[r2SCAN+rVV10] Fm-3m Au(111) on Cm B4C(010) (remark: this method failed a lab check: work of separation): work of separation = 3.04 J/m^2